Simulation summary

Task: estimate the ωB97M-V/SMD//B3LYP-D4 result for the aqueous cleavage of the Si-O bond of Si(CH3)(OH)2-OSiH3 (a cluster model of a low-k organosilicate) by H3PO4 (6 further explicit waters, etchant at 1 mol/L, associative path) (remark: this method missed its lab check; a structure keeps a stray imaginary mode).
Answer: E_elec rel. to isolated reactants (INT, adduct) -5.8 kJ/mol